First-principles data

crystal	symmetry	method	electronic dielectric constant supplied to AMSET
Ca3Cu2(AsO4)4	P1	perturbation theory (r²SCAN+U)	3.7